compound	space group	system	method	remark	total spin population on the H atoms [electrons]	total spin population on the Hf atoms [electrons]	total spin population on the O atoms [electrons]	total spin population on the S atoms [electrons]
monoclinic HfO$_{2}$	P2$_{1}$/c	S–H defect pair ($\mathrm{S_{O}}$–$\mathrm{H_{i}}$), charge state 0, total spin 1/2, O site with CN = 3 (avg. O–Hf 2.08 Å), point group ≈ C1	HSE06	this charge is never the stable one	0.37	0.14	0.18	0.31